DFT results

sX-LDA predicts that Zn2SiSe4 [I-42d] has a calculated minimum direct band gap of 2.041 eV.